Calculated properties

r2SCAN gives VW8Mo4 (space group R-3m) an average QTAIM atomic volume of V of 10.2 Å³, an average QTAIM atomic volume of W of 16.7 Å³ and an average QTAIM atomic volume of Mo of 14.9 Å³. r2SCAN+U gives SrCaTiNbO6 (space group F-43m) a bulk modulus of 186 GPa. r2SCAN predicts that Li7US6 (space group No. 146) has a largest spin magnetic moment in an atom-centered sphere of 1.18 μB. r2SCAN predicts that SrY2Pt9 (space group No. 166) has a worst-axis ρ0λ of 21.8 ×10⁻¹⁶ Ω m².